Computed values

Crystal & Theory & Remark & Result \\
\hline
the gas-phase reaction cyclo[C(CH2)CHCHCHCH] → cyclo[C(CH)CHCHCHCH] + H & a collision-limit estimate on CCSD(T)//PBE0-D3(BJ) with Lindemann falloff & not checked against measurements & log10(k_max / s⁻¹) at 300 °C in 100 Pa N2, with k_max an upper bound on the rate constant -25.3 \\
gas-phase dissociative electron attachment e⁻ + In(MeCp) → In + MeCp⁻ & ωB97M-V//ωB97X-D3(BJ) & not checked against measurements & thermochemical threshold at 0 K 1.44 eV \\